Simulation summary

[transition-state theory on r2SCAN+rVV10] amorphous SiO2 with 4.1 OH per nm², reaction OH* + HexSH → C6H13S* + H2O (HexSH = hexanethiol), 1.45 nm² cell, gas at 10 Pa (remark: not checked against measurements; one patch of a glass that a learned potential made; the slab has a lower form): Arrhenius-form activation energy for release of the gaseous product from the surface at 250 °C = 0.26 eV, log10 of the pre-exponential factor for product desorption in s⁻¹ at 250 °C = 14.3, base-10 logarithm of the product desorption rate constant in s⁻¹ at 250 °C = 11.8
[transition-state theory on optB88-vdW//r2SCAN+rVV10] (0001) face of beta-Si₃N₄ with a mixed termination of 6.0 Cl and 6.0 NH per square nanometre, reaction Cl* + aniline → NHPh* + HCl, 1.50 nm² slab cell, gas phase at 10 Pa (remark: not checked against measurements): Arrhenius-form activation energy for release of the gaseous product from the surface at 250 °C = 0.26 eV, base-10 logarithm of the product desorption rate constant in s⁻¹ at 250 °C = 11.9